Task: estimate the rev-vdW-DF2 result for F-precovered Mo(110) (10.7 F per nm²) with adsorbed MoF$_{6}$ (A = 1.12 nm²) (remark: the layer rearranges into a higher form than its reference, and a lower one may exist; the layer has a lower arrangement that the search missed).
Answer: shortest bond from adsorbate F to surface Mo 2.12 Å and longest Mo-F bond length within the adsorbate 2.17 Å